Simulation summary

[SevenNet-0 (machine-learned potential)] ordered Al₁.₅Ga₀.₅SeSTe (P1, No. 1): bulk modulus B = 20 GPa